Calculations on CsAlW₂O₈ (space group P-3m1, no. 164) with r2SCAN meta-GGA yield a formation energy of -2.6 eV per atom.

Calculations on TiRhPdZn (space group I-4m2, no. 119) with r2SCAN meta-GGA yield a formation energy of -0.7 eV per atom.

Calculations on NiCu₄ (space group I4/mmm, no. 139) with r2SCAN meta-GGA yield a formation energy of 0.0 eV per atom.

With r2SCAN+rVV10, we obtain for Co₂VS₃ (space group P2₁/m, no. 11) a formation energy of -0.7 eV per atom.

With r2SCAN+U, we obtain for Np₂PuO₆ (space group Immm, no. 71) a formation energy of -3.6 eV per atom.

Calculations on LaPd₄Sb₂ (space group P4₂/mnm, no. 136) with r2SCAN meta-GGA yield a formation energy of -0.8 eV per atom.

With r2SCAN meta-GGA, we obtain for Sc₃IrGa₂Al₃ (space group P-62m, no. 189) a formation energy of -0.9 eV per atom.

Calculations on MgRh₄Ga₃ (space group R-3m, no. 166) with r2SCAN meta-GGA yield a formation energy of -0.8 eV per atom.

Calculations on SrAuSi₂ (space group P2₁/m, no. 11) with r2SCAN meta-GGA yield a formation energy of -0.5 eV per atom.

Calculations on Mg₃Al₄ (space group R-3m, no. 166) with r2SCAN meta-GGA yield a formation energy of 0.1 eV per atom.

Calculations on BaAl₂Sn₂ (space group P4/nmm, no. 129) with r2SCAN meta-GGA yield a formation energy of -0.3 eV per atom.

With r2SCAN+rVV10, we obtain for Ag₂MnSnSe₄ (space group Pmn2₁, no. 31) a formation energy of -0.4 eV per atom.